Calculated properties

According to r²SCAN, the Si3 Y4(111) surface in I-43d has a surface energy γ of 1.42 J/m2.
According to r²SCAN, the (11-22) surface of Ti2Cr3Si in P63/mmc (no spin) has a surface energy γ of 2.73 J/m2.
At the r²SCAN level, the Si1 Ta2 V3(10-12) surface in P6_3/mmc shows a surface energy γ of 2.94 J/m2.
According to r²SCAN, the (221) surface of TaO in Pm-3m has a surface energy γ of 2.55 J/m2.
According to r²SCAN, the V4AlC3 MAX phase(10-11) surface in P6_3/mmc has a surface energy γ of 2.39 J/m2.
According to r²SCAN, the Mg2 O3 Zn1(130) surface in Immm has a surface energy γ of 1.00 J/m2.
According to r²SCAN, the ordered Hf0.5Zr0.5(10-10) surface in P-6m2 has a surface energy γ of 1.94 J/m2.
At the r²SCAN level, the Pb1 Ti3(0001) surface in P6_3/mmc shows a surface energy γ of 1.38 J/m2.
According to r²SCAN, the La17 O36 Sc6 Sr1(1-10) surface in P1 has a surface energy γ of 0.96 J/m2.
According to r²SCAN, the Ba2 F10 Zn3(100) surface in C2/m has a surface energy γ of 0.59 J/m2.
At the r²SCAN level, the Al7 Ga1 In24 N32(-111) surface in P1 shows a surface energy γ of 1.49 J/m2.
According to r²SCAN, the Ca1 Pd2 Zr1(110) surface in Fm-3m has a surface energy γ of 0.90 J/m2.
According to r²SCAN+rVV10, the half-Heusler LiInGe(331) surface in F-43m has a surface energy γ of 0.84 J/m2.
According to r²SCAN, the Cu2 Li1 S2(10-11) surface in P-3m1 has a surface energy γ of 0.35 J/m2.
According to r²SCAN, the Cd1 In2 O6 Sn1(0001) surface in R3 (remark: may be polar) has a surface energy γ of 1.28 J/m2.
According to r²SCAN, the Ag1 Pt1 S2 Sb1(130) surface in Cmc2_1 has a surface energy γ of 0.61 J/m2.
According to r²SCAN, the Ag2 Be1 S4 Sn1(102) surface in I-42m has a surface energy γ of 0.48 J/m2.
At the r²SCAN+rVV10 level, the (20-1) surface of InGa7Se20 in Cm shows a surface energy γ of 0.16 J/m2.
At the r²SCAN level, the (011) surface of Hf3N2 in Immm shows a surface energy γ of 2.13 J/m2.
According to r²SCAN, the Ga1 Mo4 S4 Se4(511) surface in F-43m has a surface energy γ of 0.58 J/m2.
According to r²SCAN, the Ge1 Ni6 V1(112) surface in P4/mmm has a surface energy γ of 2.02 J/m2.
According to r²SCAN+rVV10, the (001) surface of ZrSBr in Pmmn has a surface energy γ of 0.14 J/m2.
According to r²SCAN, the Ge3 Rh5(130) surface in Pbam has a surface energy γ of 1.72 J/m2.
At the r²SCAN level, the (001) surface of Ni5SiS2 in I4/mmm shows a surface energy γ of 0.07 J/m2.
According to r²SCAN, the Bi3 O12 Sr5(11-2) surface in P-1 has a surface energy γ of 0.87 J/m2.
At the r²SCAN level, the Hf3 O12 Pb4 Ti1(031) surface in Pm shows a surface energy γ of 1.02 J/m2.
At the r²SCAN level, the Si3 Tc5(110) surface in I4/mcm shows a surface energy γ of 2.32 J/m2.
At the PBEsol level, the rock-salt LaSb(100) surface shows a surface energy γ of 0.58 J/m2.
According to r²SCAN+U, the Mn1 O4 Sn1 Zn1(101) surface in P4_122 has a surface energy γ of 1.03 J/m2.
According to r²SCAN+rVV10, the C1 O2(02-21) surface in R-3c has a surface energy γ of 0.14 J/m2.
According to r²SCAN, the Ag1 Ga3 Mg2(111) surface in Cmcm has a surface energy γ of 0.60 J/m2.
According to r²SCAN+rVV10, the wurtsalt ZnZrN2(10-11) surface (remark: may be polar) has a surface energy γ of 1.86 J/m2.